C40 NbGe₂(0001) on P-AuBr(001) by r2SCAN+rVV10 (remark: this method failed a lab check: work of separation) -> ideal work of separation 0.47 J m⁻²
Zn/diamond(111) interface by r2SCAN with HSE06 band edges (remark: this method failed its lab check) -> Schottky barrier to the conduction band 4.30 eV, Schottky barrier to the valence band 1.00 eV [experiment: Zn on C (diamond): Schottky barrier for holes 0.92 eV ((001) face, hydrogen-terminated surface, I-V)]
bcc W(110) on cubic CdSe(110) by r2SCAN+rVV10 -> minimum atom–atom distance between film and substrate 2.62 Å, interfacial dipole energy 0.78 eV
ScGa/AlN(101̄0) interface by r2SCAN with HSE06 band edges (remark: this method failed its lab check) -> Schottky barrier to the conduction band 2.19 eV, Schottky barrier to the valence band 3.41 eV
cubic HfN(100) on orthorhombic BaCl₂(100) by r2SCAN+rVV10 -> minimum atom–atom distance between film and substrate 2.68 Å, interfacial dipole energy -0.81 eV
orthorhombic Cs₂Se₃(010) on tetragonal InGaP₂(001) [zincblende (100)] by r2SCAN+rVV10 -> ideal work of separation 0.51 J m⁻², minimum atom–atom distance between film and substrate 2.52 Å, interfacial dipole energy -3.12 eV
Pm-3m PdCu3(100) on P-3m1 ZrS2(0001) by r2SCAN+rVV10 with HSE06 band edges (remark: this method failed a lab check: a barrier's change between two metals on one substrate) -> Schottky barrier to the conduction band 0.23 eV, Schottky barrier to the valence band 1.44 eV
largely disordered CaW on amorphous HfO2 with 4.5 O/nm² between them by r2SCAN with HSE06 band edges (remark: a learned potential made the glass; doubtful) -> Schottky barrier to the valence band 4.703 eV
P43212 ZnP2(001) on R-3m NaHoS2(10-14) by r2SCAN+rVV10 with HSE06 band edges (remark: 4f levels left out) -> valence-band edge of ZnP₂ above that of NaHoS₂ 1.11 eV, conduction-band edge of ZnP₂ above that of NaHoS₂ 0.13 eV
orthorhombic GeS(100) on rhombohedral RbNdS₂(0001) by r2SCAN+rVV10 -> ideal work of separation 0.24 J m⁻², minimum atom–atom distance between film and substrate 3.49 Å, interfacial dipole energy 1.60 eV
rhombohedral NiS(112̄0) on rock-salt MgO(100) by r2SCAN+rVV10 (remark: this method failed a lab check: work of separation) -> ideal work of separation 0.48 J m⁻²
Pnma MoGe2(001) on R-3m PdCoO2(01-12) by r2SCAN+rVV10 -> ideal work of separation 2.89 J m⁻², minimum atom–atom distance between film and substrate 1.98 Å, contact potential difference V_CPD -0.71 eV